DFT results

MgHg4SeS4 (P21) by r2SCAN+rVV10 → V/N 26 Å³ per atom
BiFeO4 (Cmmm) by r2SCAN+U → V/N 12 Å³ per atom
Zn4Ta2O9 (P-3c1) by hybrid DFT (HSE06) → V/N 11 Å³ per atom
BeAlO2(OH) (R3m) by r2SCAN+rVV10 → V/N 7 Å³ per atom
rhombohedral perovskite BiAlO3 by r2SCANh → V/N 11 Å³ per atom
Mg8Ag21Be3 (R3m) by DFT (r2SCAN) → V/N 17 Å³ per atom
Ni2SnTe2 (P63/mmc) by DFT (r2SCAN) → V/N 21 Å³ per atom
ScBe4C2N (R3m) by DFT (r2SCAN) → V/N 8 Å³ per atom
Ru7Nb3O20 (Cmm2) by DFT (r2SCAN) → V/N 11 Å³ per atom
ordered PbHf0.25Ti0.75O3 (I4mm) by DFT (r2SCAN) → V/N 13 Å³ per atom
Ag2HgGeTe4 (Pmn21) by r2SCAN+rVV10 → V/N 32 Å³ per atom
Ni3GeTe2 (P63/mmc) by r2SCAN+rVV10 → V/N 18 Å³ per atom